Computed values

Compound	Space group	Functional	Net moment [μB per atom]
SrSn2Se5	Pna21	r2SCAN meta-GGA	0.00